Simulation summary

[DFT-r2SCAN] As7CsK2P4 (space group P1, No. 1): formation energy = -0.33 eV/atom
[DFT-r2SCAN] PbWO4 (space group I41/amd): formation energy = -2.03 eV/atom; vs experiment: PbWO4 (I41/a): formation enthalpy = -1121 kJ/mol, or -1.9369 eV/atom (298 K)
[r2SCAN+rVV10] Bi2InPSe3 (space group P3m1, No. 156): formation energy = -0.34 eV/atom
[r2SCAN+D3] H6N3Y (space group P-1, No. 2): formation energy = -0.68 eV/atom
[optB86b-vdW] PSiSn (space group P-3m1, No. 164): formation energy = -0.06 eV/atom
[r2SCAN+rVV10] body-centered cubic Tl: formation energy = 0.01 eV/atom
[r2SCAN+rVV10] zinc blende AgI: formation energy = -0.24 eV/atom; vs experiment: formation enthalpy = -14.91 kcal/mol (zinc blende (γ))
[DFT-HSE06] Na2TiO3 (space group C2/c): formation energy = -2.50 eV/atom; vs experiment: Na2TiO3 (A): formation enthalpy = -1576.1 kJ/mol (298 K)